DFT results

At the HSE06 + spin-orbit coupling level, holes in the valence band of Sr2Zn3O5 (Immm, No. 71) shows a thermoelectric power at 600 K and a carrier density of 1e+18 cm⁻³ of 694 μV/K, a thermoelectric power at 600 K and a carrier density of 1e+19 cm⁻³ of 496 μV/K, a thermoelectric power at 600 K and a carrier density of 1e+20 cm⁻³ of 298 μV/K and a thermoelectric power at 600 K and a carrier density of 1e+21 cm⁻³ of 107 μV/K. According to r2SCAN + spin-orbit coupling, electrons as charge carriers in BiGa2BO6 (C2/c, No. 15) has a thermoelectric power at 600 K and a carrier density of 1e+18 cm⁻³ of -726 μV/K, a thermoelectric power at 600 K and a carrier density of 1e+19 cm⁻³ of -527 μV/K, a thermoelectric power at 600 K and a carrier density of 1e+20 cm⁻³ of -329 μV/K and a thermoelectric power at 600 K and a carrier density of 1e+21 cm⁻³ of -135 μV/K.